First-principles data

BaThSiO5 in P21/c, no. 14
functional: r2SCAN
total magnetic moment per atom: 0.00 μB/atom